Pd₄Cu₃Ge (I4/mmm, no. 139), biaxial ε_∥ = -1.2%, (001) plane | MACE-MPA-0 (machine-learned potential) | cell volume per atom 14 Å³ per atom